Q: What does HSE06 on r2SCAN+rVV10 geometries give for a free-standing (010) film of 5 cation layers cut from polar orthorhombic (Pca21) Hf0.5Zr0.5O2 (polar axis c, Hf and Zr in alternate planes, bare) (remark: this method missed its lab check; the k-mesh can miss a band edge)?
A: The IE from the bulk valence band edge (higher-E_vac face) is 8.81 eV and the IE from the bulk valence band edge (lower-E_vac face) is 8.51 eV.

Q: What does ωB97M-V//ωB97X-D3(BJ) give for the gas-phase dissociative electron attachment e⁻ + Ta(OEt)5 → Ta(OEt)4 + OEt⁻ (remark: not checked against measurements)?
A: The E_th (thermochemical, 0 K) is 2.89 eV.

Q: What does r2SCAN+rVV10 give for the etch reaction LaF3(s) + CH3OH(g) → LaF2(OCH3)(g) + HF(g) of bulk LaF3 (space group P-3c1)?
A: The overall energy of reaction per atom etched is 5.21 eV.

Task: estimate the r2SCAN+rVV10 result for the short-circuited NbN(111)/wz-Zn0.67Mg0.33O(0001)/NbN(111) heterostructure with each electrode terminated by its Nb plane (thickness: 8 cation planes, alloy ordering: zigzag chains of the minority cation, electrodes: B1 NbN strained to the film, domain state: single) (remark: the same calculation in HSE06 missed its lab check; an interface reacted; carriers spilled into the film in r2SCAN+rVV10, so barriers and fields reflect a pinned band edge, not the interface).
Answer: n-type Schottky barrier with polarisation pointing away from the interface -0.03 eV, electron barrier height for polarization directed toward the interface -0.77 eV, hole barrier height for polarization directed away from the interface 2.20 eV and p-type SBH (polarization into the interface) 2.94 eV

Q: What does transition-state theory on optB88-vdW//r2SCAN+rVV10 give for isopropoxodimethylaluminium adsorbed on a full inhibitor layer of acetic acid (bound by AcOH → C2H3O2* + ½ H2; 6.7 per nm²), less one molecule per cell, on clean Cu(111) surface (simulation cell cross-section 1.48 nm²) (remark: not checked against measurements; with estimated vibrations)?
A: The Arrhenius activation energy of molecular desorption at 250 °C is 1.22 eV, the base-10 logarithm of the rate constant for desorption of the intact molecule in s⁻¹ at 150 °C is 4.3, the base-10 logarithm of the rate constant for desorption of the intact molecule in s⁻¹ at 250 °C is 7.1 and the base-10 logarithm of the rate constant for desorption of the intact molecule in s⁻¹ at 350 °C is 9.0.

Task: estimate the scalar-relativistic MP2 result for an isolated neutral Al–Mo atom pair (lowest state found, impact parameter b = 0, vs. E_cm) (remark: not checked against measurements).
Answer: turning-point distance for a collision energy of 1000 eV 0.511 Å and turning-point distance for a collision energy of 3000 eV 0.3394 Å

Task: estimate the r2SCAN result for a Ga atom (bonded to 4 O at 1.82 to 1.83 Å) in amorphous Ga2O3 (defect-free, quenched sample 3) (remark: such values missed their lab check; a learned potential made the glass).
Answer: gallium-71 quadrupolar coupling C_Q -7.5 MHz and η (EFG) 0.27

Task: estimate the r2SCAN + a Boltzmann size-effect model result for CaPt5 (space group P6/mmm) (averaged over orientations, single crystal with fully diffuse surfaces) (remark: not checked against measurements; its bulk resistivity comes from a calculation that missed its lab check).
Answer: electrical resistivity at T = 295 K for a square cross-section interconnect line with 5 nm width 43.6 micro-ohm cm, electrical resistivity at T = 295 K for a square cross-section interconnect line with 10 nm width 30.6 micro-ohm cm, electrical resistivity at T = 295 K for a square cross-section interconnect line with 20 nm width 24.1 micro-ohm cm and electrical resistivity at T = 295 K for a square cross-section interconnect line with 50 nm width 20.4 micro-ohm cm